Calculated properties

Q: What does HSE06 give for RhRu [Pm-3m] (on the lattice of RhAl) (remark: without LO-TO splitting)?
A: The highest optical phonon frequency at Γ is 184 cm-1.

Q: What does MS-B86bl give for B3PAsSb [P3m1] (-0.75% biaxial strain in the (0001) plane)?
A: The calculated energy band gap is 0.55 eV.